Ca$_2$AuBi (110) surface (Fm$\bar{3}$m), 10.6 Å film / PET-MAD-S 1.6 (machine-learned potential) / surface energy γ 0.58 J/m2
SrRuTeO6 (P312), N substituting for O, 1 in 18 / SevenNet-0 (machine-learned potential) / substitution energy E$_{sub}$ 3.13 eV
Hf$_2$TiTe$_6$ (P$\bar{3}$m1), tellurium-site iodine (site 1 of 3), 1 in 24 / r2SCAN+D3(BJ) (remark: doubtful) / unit-cell edge length c 20.14 Å
CdHgGeSe$_4$ (I$\bar{4}$) / HSE06 hybrid DFT / volume per atom 27.4 Å3/atom
Zr$_2$NiCu (010) surface (P2$_1$/m), 6.2 Å film / mBEEF (remark: doubtful: it includes the strain energy of another functional's geometry) / surface energy γ 1.83 J/m2
SnTe$_5$, thin film exposing the (100) face, about 11 Å thick / DFT-LDA (remark: doubtful) / DOS near E$_F$ (about ±0.2 eV) 0.539 states/eV per atom
Rb$_2$I$_2$Cl$_{11}$F (P1), close pair / PBE0 (remark: doubtful: the cells may differ in a second way, such as a distortion that only some of them made, so their differences needn't come from the stated change) / computed maximum gap around the Fermi energy 3.167 eV / computed highest occupied to lowest unoccupied eigenvalue gap 3.167 eV
ScGaAl$_2$O$_6$ (10$\bar{1}$0) surface (P$\bar{3}$m1), 10.9 Å film / r2SCAN meta-GGA / surface energy γ 1.36 J/m2
Co$_2$Ni$_7$PtPd$_2$ (I4mm) / EAM (force field) / bulk modulus 170 GPa
Zr3GeO8 (I-42m), Pb substituting for Ge, 1 in 4 / DFT (PBEsol) / substitution energy E$_{sub}$ 3.62 eV
Ca$_3$N$_2$ (100) surface (C2/m), 12.1 Å film / HSE12s / IP 2.85 eV
Ti$_3$NbPt$_{12}$ (P4/mmm), neutral titanium on the platinum site (site 2 of 5), 32-atom cell, from the pure elements / r2SCAN meta-GGA / defect formation energy -0.93 eV
Pd3NiSe8 (C2/m) / r2SCAN meta-GGA / computed band gap 0.00 eV
Ag$_{10}$Te$_4$SeS (C2) / r2SCAN meta-GGA / DOS near E$_F$ (about ±0.4 eV) 0.380 states/eV per atom / mixing energy relative to Ag$_5$Te$_2$Se and Ag$_5$Te$_2$S in the C2/c structure -0.112 meV per atom
In$_2$CoNiSb$_2$, thin film exposing the (11$\bar{2}$0) face, about 9 Å thick ({110} on the underlying cubic axes), with Au for the outermost Co / r2SCAN meta-GGA / DOS near E$_F$ (about ±0.2 eV) 0.355 states/eV per atom
Pd$_4$Au$_4$Ag (I4/mmm) / HSE06 hybrid DFT / DOS near E$_F$ (about ±0.2 eV) 0.283 states/eV per atom